orthorhombic MgZnHf₄O₁₀ [#38] | MACE-MPA-0 (machine-learned potential) | Hill-averaged shear modulus GH 57.50 GPa | polycrystalline Young's modulus (Hill) 150.9 GPa | highest phonon frequency at q = 0 for the cell used in the calculation 665.4 cm-1 | MgHf₂O₅–ZnHf₂O₅ mixing energy (Cmcm endmembers as reference) -0.484 meV per atom | Poisson's ratio (Voigt–Reuss–Hill average) 0.312 | longitudinal sound velocity vl (polycrystalline) 5.361 km/s